First-principles data

According to binary-encounter-Bethe (BEB) theory on Hartree-Fock orbitals with an ωB97M-V threshold, gaseous SbBr2 (name: antimony dibromide) (remark: not checked against measurements) has a total electron-impact ionization cross section at 10 eV of 0.292 Å², a total electron-impact ionization cross section at 12 eV of 0.947 Å², a total electron-impact ionization cross section at 15 eV of 3.20 Å², a total electron-impact ionization cross section at 20 eV of 6.48 Å², a total electron-impact ionization cross section at 30 eV of 10.2 Å² and a total electron-impact ionization cross section at 50 eV of 12.4 Å².
According to B2GP-PLYP-D3(BJ)//ωB97X-D3(BJ), the gas-phase dissociative electron attachment e⁻ + SiF3(OEt) → SiF3 + OEt⁻ (remark: not checked against measurements) has a thermochemical threshold energy at 0 K of 3.78 eV.